We ran DFT-r2SCAN on Fe<sub>2</sub>MoO<sub>6</sub> (space group R3m) and found that its magnetic moment per atom is 0.0 Bohr magnetons per atom.
When Zn<sub>3</sub>MnVN<sub>4</sub> (space group Cmc2<sub>1</sub>) is calculated with DFT-r2SCAN, the formation energy from the elements is -0.5 eV per atom.
When Sr<sub>4</sub>NiO<sub>5</sub> (space group C2/m) is calculated with r2SCAN+U, the magnetic moment per atom is 0.0 Bohr magnetons per atom.
We ran r2SCAN+rVV10 on Cs2ErInBr6 (space group Fm-3m) and found that its formation energy from the elements is -1.8 eV per atom.
When V<sub>6</sub>InSn (space group Pm-3) is calculated with DFT-r2SCAN, the density is 7.01 g/cc, the E<sub>hull</sub> (compound itself excluded from the hull) is 26 meV/atom, the cohesive energy E<sub>c</sub> is 4.28 eV per atom and the DOS at the Fermi level is 0.86 per eV per atom.
We ran r2SCAN+rVV10 on SnCF<sub>8</sub> (space group P-42m) and found that its formation energy from the elements is -2.3 eV per atom.
We ran r2SCAN+rVV10 on Hg<sub>4</sub>InSbSe<sub>4</sub> (space group R3m) and found that its magnetic moment per atom is 0.0 Bohr magnetons per atom.
We ran DFT-r2SCAN on the (10-13) surface plane of VCrAl (space group P-3m1) and found that its γ<sub>surf</sub> is 2.4 J/m2.
We ran DFT-r2SCAN on NiCrVO<sub>5</sub> (space group C2/c) and found that its density is 4.33 g/cc, its E<sub>hull</sub> (compound itself excluded from the hull) is 45 meV/atom and its cohesive energy E<sub>c</sub> is 5.53 eV per atom.
When ScIn<sub>2</sub>N<sub>3</sub> (space group Pnma) is calculated with DFT-r2SCAN, the formation energy from the elements is -0.5 eV per atom.
When MnPtO<sub>3</sub> (space group R3c) is calculated with r2SCAN+U, the magnetic moment per atom is 0.0 Bohr magnetons per atom.
We ran r2SCAN+DMFT at 600 K with a fixed double counting, paramagnetic on Li<sub>5</sub>VP<sub>3</sub> (space group Imm2) (double counting: fixed, bands: r2scan, kelvin: 600) and found that its calculated paramagnetic-phase band gap from dynamical mean-field theory is 0.0 eV, its largest screened local moment along one axis from paramagnetic DMFT is 0.96 Bohr magnetons and its max. local √⟨m_z²⟩ (DMFT) is 1.92 Bohr magnetons.
We ran DFT-r2SCAN on Hf2C (space group R-3m) and found that its calculated bandgap energy is 0.0 eV.
We ran r2SCAN+rVV10 on Fe3Zn3As4 (space group P-4m2) and found that its magnetic moment per atom is 0.0 Bohr magnetons per atom.
We ran r2SCAN+rVV10 on CuC (space group P-3m1) and found that its density is 6.27 g/cc, its E<sub>hull</sub> (compound itself excluded from the hull) is 20 meV/atom, its cohesive energy E<sub>c</sub> is 5.90 eV per atom and its DOS at the Fermi level is 0.15 per eV per atom. As measured, CuC (face-centered tetragonal, CaC2-like) has a density of 4.62 g/cm³ (pycnometry).
When Pd2SeS (space group P42/mcm) (no spin) is calculated with r2SCAN+rVV10, the formation energy from the elements is -0.4 eV per atom.
When Ti<sub>4</sub>In<sub>3</sub>B<sub>2</sub> (space group Pmmm) is calculated with DFT-r2SCAN, the density is 6.52 g/cc, the E<sub>hull</sub> (compound itself excluded from the hull) is 71 meV/atom, the cohesive energy E<sub>c</sub> is 4.75 eV per atom and the DOS at the Fermi level is 0.36 per eV per atom.
We ran r2SCAN+rVV10 on K<sub>2</sub>MoO<sub>3</sub>(O<sub>2</sub>) (space group P1) (ISPIN = 1) and found that its density is 3.31 g/cc and its cohesive energy E<sub>c</sub> is 4.66 eV per atom.
We ran DFT-r2SCAN on TaCoSi<sub>2</sub> (space group P1) and found that its average volume per atom is 13 Å³/atom.
We ran r2SCAN+rVV10 on Sc<sub>2</sub>GeSe<sub>5</sub> (space group C2/m) and found that its magnetic moment per atom is 0.0 Bohr magnetons per atom.
We ran DFT-r2SCAN on Mg<sub>3</sub>IrO<sub>5</sub> (space group P-42<sub>1</sub>m) (remark: the magnetic order is undecided) and found that its highest magnetic moment on any atom is 0.17 Bohr magnetons, its saturation magnetic polarisation J<sub>s</sub> is 0.00 T, its modulus of the electron spin polarization P(E<sub>F</sub>) is 2 % and its FM stabilisation energy against the most favourable competing order is 1 meV per magnetic atom.
We ran DFT-r2SCAN on NiPd4Au6 (space group C2/m) and found that its average volume per atom is 16 Å³/atom.
When WSi (space group P4/nmm) (ISPIN = 1) is calculated with DFT-r2SCAN, the formation energy from the elements is -0.2 eV per atom.
When Cd<sub>3</sub>IrO<sub>6</sub> (space group Ia-3) is calculated with DFT-r2SCAN, the density is 7.66 g/cc, the E<sub>hull</sub> (compound itself excluded from the hull) is 83 meV/atom and the cohesive energy E<sub>c</sub> is 3.73 eV per atom.